Calculated properties

We ran r2SCAN + harmonic transition-state theory on a Ga dangling bond back-bonded to three N atoms near the HfO2/GaN(0001) interface (0.7 Å into the GaN from interface 1, the Ga face, (0001), of GaN against HfO2, total charge 0, reaction: Ga-H + HF → Ga-F + H2) (remark: one path at one site in one model; only H's modes are counted, with one too many at the saddle; no tunnelling; not checked against measurements) and found that its ratio of forward rate constants for H and D, k_f(H)/k_f(D), at 125 °C is 0.7, its ratio of forward rate constants for H and D, k_f(H)/k_f(D), at 400 °C is 0.8, its reverse H/D kinetic isotope effect at 125 °C is 0.8 and its reverse H/D kinetic isotope effect at 400 °C is 1.0.
We ran rev-vdW-DF2 on the band of the symmetric Si-Cl stretch of Cl bonded to Si (one mode per cell) at the reacting site after the step O-H* + Si(nPr)Cl3 → O-SiCl3* + C3H8 on α-cristobalite SiO2(101) with 4.9 single silanols per nm² (1.6 nm² cell) (remark: not checked against measurements; the product may have lower forms; less sure, as it couples to atoms that were held) and found that its infrared intensity I_⊥ (per cell, field perpendicular to the surface plane) is 32 km/mol.
We ran r2SCAN ΔSCF on N on O's site next to Si on Al's site in alpha-Al2O3 (R-3c) (charge -2, atom: Si with 1 N at 1.69 Å and 2 O at 1.76 Å, part of the defect) (remark: such values missed their lab check; the frozen core may make Si's shifts 10 to 20% too large) and found that its Si 2p core-level binding energy shift relative to substitutional Si on the Al site in charge state +1 is -4.89 eV, its Si 2p BE shift due to initial-state effects, relative to the Si-on-Al defect at q = +1 is -4.68 eV and its final-state contribution to the Si 2p core-level shift relative to Si on the Al site in charge state +1 is -0.21 eV.
When the H-Ca pair (H(i)–Ca(Al)) in wurtzite AlN (P63mc) (net spin 0 μB at charge 0 and 1 μB at charge -1, in a metastable form at charge -1) is calculated with HSE06 + one-dimensional multiphonon theory (remark: one charge is never the lowest (negative U); one vibration describes it poorly; other routes probably dominate; such values missed their lab check badly, and real capture can be far faster), the direct nonradiative multiphonon hole capture cross section at T = 300 K, initial charge state -1 is 6.8e-20 cm², the direct nonradiative multiphonon hole capture cross section at T = 150 K, initial charge state -1 is 7.3e-20 cm², the direct nonradiative multiphonon hole capture cross section at T = 450 K, initial charge state -1 is 1.3e-19 cm², the C_p (300 K, direct multiphonon capture, defect charge q = -1 before capture) is 6.3e-13 cm³/s and the local Arrhenius activation energy of the cross-section for capturing a hole at charge -1, near 300 K is 0.02 eV.
When the protolysis transition state (RhF6 + CH3CH(CH3)OH → Rh(CH3CH(CH3)O)F5 + HF, gas phase) (quartet path) is calculated with ωB97X-D3(BJ), the bond-forming H···F distance is 0.95 Å and the H–F Mayer bond order (forming bond) is 0.87.
We ran r2SCAN+rVV10 on the reaction Ga(CF3COO)* + Cl* + CF3COOH(g) → Ga(CF3COO)2* + HCl(g) at a top Ga atom (originally bonded to 3 N and 2 Cl) on GaN(0001) with three Cl for every four top Ga atoms (1.05 nm² cell) (remark: not checked against measurements; a state may be metastable; the polar slab has an unscreened field) and found that its ΔE_uptake of the ligand is 3.34 eV.
We ran r2SCAN+rVV10 on a 5-atom Nb cluster on bare TiC(100) (lowest form found, unreacted with the surface) (remark: this method missed its lab check) and found that its per-atom dissociation energy of the supported cluster into isolated adatoms is 0.97 eV, its energy required to detach a single atom from the cluster onto the bare surface as an isolated adatom is 0.80 eV, its energy per atom relative to the bulk metal is 1.25 eV and its E_b/n relative to isolated gas-phase atoms (positive = bound) is 5.51 eV.
When SiH2Cl2 adsorbed on a fluorinated anatase TiO2(001) surface with 4.7 F per nm² in terminal (singly coordinated) sites (coverage 0.78 per nm², intact) is calculated with HSE06-D3//r2SCAN+rVV10 (remark: not checked against measurements; partly dissociated, with a bond stretched by over 18%; the real surface's reconstruction is left out; at best metastable, as a reacted form is lower in r2SCAN+rVV10), the adsorption energy E_ads (negative = exothermic) is -0.91 eV.
We ran r2SCAN+rVV10 on a ferroelectric o-phase (Pca21) HfO2 (001) layer between two grounded Rh (110) contacts (8 cation planes thick, fcc Rh strained to fit the film, abrupt single-domain model, polarization counted from cubic fluorite, polarized from bottom to top, with one O moved from the film's outermost layer into the electrode at the top interface, one per 79 Å², neutral cell) (remark: not checked against measurements) and found that its number of electrons donated by the defect to the bottom electrode's own atoms (Bader analysis) is 0.04, its electrons transferred from defect to top-electrode atoms (Bader) is -0.13, its Bader charge on the moved O atom is -0.84 e and its distance of the displaced O past the first metallic plane of the electrode is 0.90 Å.
We ran r²SCAN on a Zn atom (bonded to 4 O at 1.89 to 2.11 Å) in amorphous oxide of Ga and Zn in the atomic ratio 1:2 (defect-free, quenched sample 5) (remark: such values missed their lab check; a learned potential made the glass) and found that its zinc-67 quadrupolar coupling C_Q is -24.2 MHz and its EFG asymmetry parameter η is 0.59.
We ran r2SCAN+rVV10//rev-vdW-DF2 on Ir(CH2CHCH2)(ad) + H(ad) → Ir(ad) + CH3CHCH2(ad) on Ir(100) (remark: this method puts whole depositions too far uphill) and found that its reaction energy at infinite separation of the adsorbed species is 0.69 eV.
When Mg on Zr's site next to Si on Zr's site in monoclinic ZrO2 (P21/c) (charge -1, spin 1/2, about C1 symmetry, nucleus: O with 2 Zr at 2.09 to 2.15 Å, with the most spin) is calculated with PBEsol on HSE06 geometries (remark: this charge is never the stable one), the ¹⁷O isotropic hyperfine coupling constant is -26.0 MHz, the axial component of the ¹⁷O hyperfine tensor, (A∥ − A_iso)/2 is -99.6 MHz, the ¹⁷O quadrupole coupling constant is -10.6 MHz and the Voronoi atomic spin population ρ is 0.677 electrons.